Calculated properties

nitrogen on the oxygen site near the interface of a-SiO₂ on a-InGaZnO₄, interface 1, depth 0.3 Å into a-SiO₂, CN(In) = 1, CN(Si) = 1, CN(Zn) = 1; r²SCAN (remark: one site in one model; includes a wider rearrangement of the stack; not converged with the cell's size; the same calculation in HSE06 missed its lab check); (+1/-1) charge transition level above the VBM of amorphous InGaZnO₄: 1.18 eV
Ga vacancy near the a-Al₂O₃/a-InGaZnO₄ heterojunction, 2.2 Å into the a-InGaZnO₄ from interface 1; HSE06 (remark: one site in one model; a metastable level; the glass itself may hold the carrier; an unsure charge correction; this method missed its lab check); (-1/-2) charge transition level above the VBM of amorphous InGaZnO₄: 2.29 eV